DFT results

| crystal | space group | functional | remark | net magnetization [Bohr magnetons per atom] |
|---|---|---|---|---|
| Bi2(CO3)2(SO4) | P-421m | DFT (r2SCAN) | - | 0.00 |
| CuPtAsS2 | Cmc21 | r2SCAN+rVV10 | - | 0.00 |
| Al2 C2 Ge1 | No. 164 | DFT (r2SCAN) | - | 0.00 |
| C2 Na13 P2 Y3 | No. 123 | DFT (r2SCAN) | - | 0.00 |
| Th3P4-type La3S4 | - | r2SCAN+rVV10 | - | 0.00 |
| Be2 Co1 Pt1 | No. 225 | DFT (PBEsol) | - | 0.00 |
| H4 V2 Zr1 | No. 88 | DFT (r2SCAN) | the magnetic order is undecided | 0.00 |
| Al2 P4 Si1 Zn1 | No. 17 | r2SCAN+rVV10 | - | 0.00 |